First-principles data

zirconium molybdenum oxide ZrMoO5 [C2/c, #15], N_O center (site 2 of 3), 10% N; DFT-HSE06; computed gap between the highest occupied and lowest unoccupied levels 2.402 eV; cell spin magnetic moment 1 Bohr magnetons; maximum site-projected spin moment 0.774 Bohr magnetons